Computed values

According to r2SCAN+rVV10, antipolar Pbca-HfO₂ with 3.12% of the host cations replaced by barium and 1.56% of the oxygen sites left vacant to compensate (clamped to the polar phase's (001) plane at +2% biaxial strain, in its own lowest orientation, one quasi-random Hf31BaO63 cell) has an average Bader charge of Ba of 1.54 e, an average Bader charge of Hf of 2.73 e and an average Bader charge of O of -1.37 e.

According to LAK on r2SCAN geometries, an O atom (bonded to 2 Ga and 1 Zn; 3.56 Å from the defect) at interstitial H (charge -1; as H on metal; nearest metals Zn at 1.7 Å, In at 1.9 Å, Zn at 2.6 Å, Ga at 2.8 Å and Ga at 3.0 Å) in amorphous InGaZnO₄ quenched at 270 K/ps (remark: such values missed their lab check; a learned potential made the glass; usually not the lowest form at this charge) has an electric quadrupole coupling constant C_Q of the O-17 nucleus of 5.50 MHz.